Computed values

r2SCAN gives Sr<sub>3</sub>RuO<sub>6</sub> (C2/m) a d<sub>avg</sub> (Sr site to first-shell neighbours) of 2.503 Å.